Task: estimate the r2SCAN+rVV10 result for the ligand transfer O* + GeF4 → O-GeF3* + F*, which hands F to a top Si atom (originally bonded to 4 O) on amorphous SiO2 presenting 1.4 free OH per nm² (cell area 1.45 nm²) (remark: one patch of a glass that a learned potential made; the saddle covers only a later part of the step; the site is in a strained three-membered ring; the surface is metastable, as it has a lower form).
Answer: q_Bader(Si, reacting atom) at the TS 3.32 e, q_Bader(O, reacting atom) at the TS -1.55 e, q_Bader(Ge, reacting atom) at the TS 2.71 e and q_Bader(F, reacting atom) at the TS -0.78 e

Task: estimate the r2SCAN+rVV10 result for the etch step (*N)2SiF2 + CH3F(g) → (*N)SiF3 + *N(CH3) (CH3F breaking the Si-N back bond; once the site has reacted with 1 HF; the site also has a dative bond to *NH2) on β-Si3N4(0001) with 6.0 × 10¹⁴ F/cm² and 6.0 × 10¹⁴ NH/cm² (in-plane cell area of 1.50 nm²) (remark: charges from the smooth valence density).
Answer: QTAIM charge of the reacting Si atom in the transition state 3.22 e, QTAIM charge of the reacting N atom in the transition state -2.08 e, QTAIM charge of the reacting C atom in the transition state 0.04 e and QTAIM charge of the reacting F atom in the transition state -0.76 e

Q: What does r2SCAN+rVV10 give for the reaction CH4(g) + H* → CH3* + H2(g) (exchange with a surface group; the two bonds swap partners) at a surface Si atom on SiC (4H polytype, (11-20) face, H-covered) (simulation cell of area 1.07 nm²) (remark: charges from the smooth valence density)?
A: The Bader partial charge q of the Si reaction center in the transition state is 2.78 e and the Bader partial charge q of the C reaction center in the transition state is -0.42 e.